Calculated properties

Formula, Case, Method, Remark, Result
"a 2-atom W cluster on TiN(111), with a full layer of NH in the places of the next N", lowest heaped or upright form, r2SCAN+rVV10, an idealized termination, d_min(W-W) in the cluster 2.27 Å; shortest distance to a surface N atom 1.98 Å; Q_Bader of the cluster 0.99 e; Hirshfeld net spin population N↑ − N↓ of the cluster 2.5 μB; cluster/support interaction energy with the isolated cluster kept at its adsorbed geometry (positive for attraction) 4.37 eV
W6 cluster on Cu(100), lowest-energy 3D or upright configuration, r2SCAN+rVV10, -, d_min(W-W) in the cluster 2.38 Å; shortest distance to a surface Cu atom 2.53 Å; Q_Bader of the cluster 1.10 e; Hirshfeld net spin population N↑ − N↓ of the cluster 0.0 μB; cluster/support interaction energy with the isolated cluster kept at its adsorbed geometry (positive for attraction) 12.58 eV
a 5-atom W cluster on bare AlN(10-10), lowest flat-lying form, r2SCAN+rVV10, -, d_min(W-W) in the cluster 2.25 Å; shortest distance to a surface N atom 1.97 Å; Q_Bader of the cluster 0.33 e; Hirshfeld net spin population N↑ − N↓ of the cluster 1.8 μB; cluster/support interaction energy with the isolated cluster kept at its adsorbed geometry (positive for attraction) 13.11 eV